DFT results

Formula, Symmetry, System, Functional, Result
O5SeTi, C2/c, on the lattice of MnSeO5, r2SCAN, average distance from each atom to its closest neighbor 1.693 angstrom; average Ti-site bond length (6 nearest neighbors) 1.940 angstrom
zirconium niobium tin selenide ZrNbSn2Se8, Pm, on the lattice of ZrNbSn2S8, r²SCAN+D3(BJ), average distance from each atom to its closest neighbor 2.609 angstrom; Se-site bond distance averaged over the first neighbor shell 2.641 angstrom
CCePRu2, Cmcm, "+2.25% biaxial strain in the (001) plane, other dimensions held", r2SCAN, average distance from each atom to its closest neighbor 2.164 angstrom; minimum first-shell coordination distance d_min of Ce 2.704 angstrom; longest Ce bond length in the first coordination shell 2.704 angstrom
calcium nickel titanium oxide Ca3NiTiO6, R-3c, on the lattice of Ca3NiMnO6, r2SCAN, average distance from each atom to its closest neighbor 2.059 angstrom; average Ti-site bond length (6 nearest neighbors) 1.944 angstrom